First-principles data

## ZnBi2F8 (C2/m), (010) surface, 7.3 Å film
HSE06 results
ionisation energy: 8.57 eV

## orthorhombic Si$_{2}$CGe(100) slab (Fmm2), t$_{film}$ = 7.0 Å
r2SCAN results
ionisation energy: 5.12 eV

## Sr2RuH6 (Fm-3m), (110) surface, 5.3 Å film
LDA results
ionisation energy: 3.80 eV

## Ca$_{2}$VO$_{4}$, (010) thin film, roughly 14 angstroms thick, using the ordered phase's crystallographic axes, outermost calcium atoms replaced by strontium
HSE06 results
ionisation energy: 3.41 eV

## RbLiHgF6 (P312), (11-20) surface, 5.4 Å film
r2SCAN results
ionisation energy: 8.18 eV

## rhombohedral Bi$_{2}$PoSe$_{2}$ (R3m), 2D sheet, 1-layer
HISS results
remark: doubtful
ionisation energy: 6.51 eV

## MgHgS2 (Cm), (010) surface, 6.2 Å film
sX-LDA results
ionisation energy: 6.51 eV

## AgPbSeF (P4/nmm), (100) surface, 8.2 Å film
r2SCAN results
ionisation energy: 4.94 eV

## trigonal InAl$_{3}$As$_{2}$Sb$_{2}$(11$\bar{2}$0) slab (P3m1), t$_{film}$ = 10.6 Å
HSE03 results
ionisation energy: 5.05 eV

## IrF4 (Fdd2), (010) surface, 11.9 Å film
r2SCAN results
ionisation energy: 7.44 eV

## InGaP2 (P3m1), (11-20) surface, 4.0 Å film
HSE06@PBE results
ionisation energy: 6.10 eV

## trigonal RbPbTlBr$_{6}$(11$\bar{2}$0) slab (P312), t$_{film}$ = 11.3 Å
r2SCAN results
ionisation energy: 6.95 eV